{"formula": "slab model of the monoclinic Hf0.5Zr0.5O2 (011) surface (P21/c, free-standing, 8 cation layers)", "case": "Hf and Zr occupying alternate planes, +1.5% equibiaxial strain, adsorbate-free", "xc": "r²SCAN+rVV10", "remark": "this method missed its lab check", "cation interlayer relaxation Δd_1,2 vs. bulk (counted from the higher-E_vac surface) [%]": -18.8, "cation interlayer relaxation Δd_2,3 vs. bulk (counted from the higher-E_vac surface) [%]": 7.0, "cation interlayer relaxation Δd_3,4 vs. bulk (counted from the higher-E_vac surface) [%]": -4.0, "cation interlayer relaxation Δd_4,5 vs. bulk (counted from the higher-E_vac surface) [%]": 2.3, "cation interlayer relaxation Δd_5,6 vs. bulk (counted from the higher-E_vac surface) [%]": -4.0, "cation interlayer relaxation Δd_6,7 vs. bulk (counted from the higher-E_vac surface) [%]": 7.7}
{"formula": "slab model of the orthorhombic Pca21 ZrO2 (001) surface (free-standing, 3 cation layers)", "case": "bulk polarization along c, pristine surfaces, named by the polarization of the unrelaxed slab", "xc": "r²SCAN+rVV10", "remark": "this method missed its lab check; the film left that phase as it relaxed, and what it became depends on the search", "cation layer 1–2 spacing change vs. bulk (layer 1 at the positive polar face) [%]": 7.5, "cation layer 2–3 spacing change vs. bulk (layer 1 at the positive polar face) [%]": 7.4}
{"formula": "freestanding (011)-oriented antipolar Pbca HfO2 thin film with a thickness of 3 cation layers", "case": "orientation given in the axes of a 10.0 × 5.2 × 5.0 Å cell, both faces clean", "xc": "r²SCAN+rVV10", "remark": "this method missed its lab check; the film left that phase as it relaxed, and what it became depends on the search", "(d_1,2 − d_bulk)/d_bulk for cation planes numbered from the surface (mean over both sides of the slab) [%]": -13.6}